DFT results

Ru_B in free-standing monolayer h-BN; HSE06 (remark: the conduction band edge is a weakly bound state; such values missed their lab check); trap depth E_c − E_t (+/0): 5.20 eV; trap depth E_c − E_t (0/-): 1.68 eV
(O2)_i in a-GaZnO (Ga:Zn = 1:1), adjacent to a void, where the 0 charge state is a spin-triplet O2 molecule with one O coordinated to Zn at 2.33 Å and the other to no cation; DD-PBE0 (remark: a learned potential made the glass; not checked against measurements, and a related check on crystals missed; one site in one model); trap depth E_c − E_t (0/-): 1.97 eV
hydrogen interstitial (H_i) in amorphous In-Ge oxide with In:Ge = 5:1, sample #1, 155 atoms; HSE06 (remark: a learned potential made the glass; not checked against measurements; the RPA puts such levels lower in energy); E_c − E(+1/-1) between the ground-state sites of the two charge states (q = -1: hydride only): -1.18 eV
O interstitial in 2:3:1 (In:Ga:Zn) amorphous In-Ga-Zn oxide, site whose relaxed q = 0 state is a peroxy group, bonds in Å: first O to Ga 1.97, In 2.33 and In 2.57, second O to In 2.28 and 2.43; HSE06 (remark: a learned potential made the glass; not checked against measurements, and a related check on crystals missed; a single hole may be bound too weakly; one site in one model); trap depth E_c − E_t (0/-): 0.88 eV; trap depth E_c − E_t (-/2-): 1.51 eV; trap level E_t − E_v (0/-): 1.96 eV; trap level E_t − E_v (-/2-): 1.32 eV
O interstitial in amorphous In2O3, where at net charge 0 the defect is a peroxide dumbbell, its two O ends bound to In at 2.17/2.46/2.46 Å and 2.12/2.22 Å respectively; HISS (remark: a learned potential made the glass; not checked against measurements, and a related check on crystals missed; a single hole may be bound too weakly; one site in one model; may include the glass's own relaxation); trap depth E_c − E_t (-/2-): 1.45 eV; trap level E_t − E_v (-/2-): 1.48 eV
N on O's site in amorphous Ga-Zn oxide (Ga:Zn = 5:1), at an O site originally bonded to Ga at 1.81 Å, Ga at 1.92 Å, Zn at 2.02 Å; r²SCAN (remark: a learned potential made the glass; not checked against measurements, and a related check on crystals missed; a single hole may be bound too weakly; one site in one model); trap depth E_c − E_t (+/0): 1.43 eV; trap depth E_c − E_t (0/-): 1.06 eV; trap level E_t − E_v (+/0): 0.81 eV; trap level E_t − E_v (0/-): 1.18 eV
interstitial O in amorphous InGaZnO4, at a site where it rests at charge 0 as a peroxide ion, with O bonded to Ga at 1.86 Å, and O bonded to Zn at 2.01 Å, In at 2.15 Å; DD-PBE0 (remark: a learned potential made the glass; not checked against measurements, and a related check on crystals missed; one site in one model; includes a lasting rearrangement of the glass); trap depth E_c − E_t (0/2-): 1.52 eV
Cl-for-O substitution in amorphous In-Ga oxide with 1 In to every 2 Ga, in place of an O atom that was bonded to four Ga atoms at 1.88, 1.94, 2.03 and 2.07 Å; HSE06 (relaxed in HSE06) (remark: a learned potential made the glass; not checked against measurements; one site in one model; one of its charges may have a lower form; includes a lasting rearrangement of the glass); trap depth E_c − E_t (+/-): -0.66 eV
O-site vacancy in 5:1 In:Ta amorphous oxide (cation atomic ratio), averaged across sites; DD-PBE0 (remark: a learned potential made the glass; not checked against measurements; single trapped electrons weren't searched, and may be lower in hybrids; at some sites another trap is over 1 eV lower); ε(+2/0) below the CBM, with both charge states at the same site: 0.31 eV
Cl_O in amorphous In-Ga-Zn-O (In:Ga:Zn = 10:1:1), O site, originally CN = 3 with r(O–In) = 2.01, 2.12, 2.14 Å; r²SCAN (remark: a learned potential made the glass; not checked against measurements; one site in one model; one of its charges may have a lower form; includes a lasting rearrangement of the glass; in a larger cell the conduction band may take its electrons); trap depth E_c − E_t (+/-): -1.08 eV
oxygen vacancy in 2:1:1 amorphous In-Ga-Zn oxide (In:Ga:Zn cation ratio), sample #2, 171 atoms; r²SCAN (remark: a learned potential made the glass; not checked against measurements; the RPA puts such levels lower in energy); thermodynamic (+2/0) level measured downwards from the conduction band minimum, with the site optimized separately for each charge state: -0.64 eV
N-for-O substitution in amorphous Ga-Zn oxide with 1 Ga to every 2 Zn, O site with Ga–O = 1.85 Å and Zn–O = 2.01, 2.01, 2.10 Å before defect formation; r²SCAN (remark: a learned potential made the glass; not checked against measurements, and a related check on crystals missed; the RPA puts such levels lower in energy; one site in one model; may include the glass's own relaxation); trap depth E_c − E_t (+/-): 1.31 eV